{"formula": "LaScNi2Ga2", "sg": "P-3m1", "case": "neutral gallium-on-scandium antisite defect (Ga_Sc), 24-atom host supercell", "xc": "r2SCAN", "electronic DOS in a window of about ±0.4 eV centered on the Fermi energy [states/eV per atom]": 0.659}
{"formula": "Mg4IrCu", "sg": "P4/mmm", "xc": "optPBE-vdW", "electronic DOS in a window of about ±0.4 eV centered on the Fermi energy [states/eV per atom]": 0.305}
{"formula": "ZrTaW2C4", "sg": "P2_1/m", "xc": "HLE17", "electronic DOS in a window of about ±0.4 eV centered on the Fermi energy [states/eV per atom]": 0.270}
{"formula": "L12 Fe3Pt", "measured": "ordered moment 2.7 μB (ordered fcc, for Fe)", "xc": "LDA", "electronic DOS in a window of about ±0.4 eV centered on the Fermi energy [states/eV per atom]": 1.396, "spin polarisation near the Fermi level [%]": -25.46, "highest spin magnetic moment among all atomic sites [μ_B]": 2.598}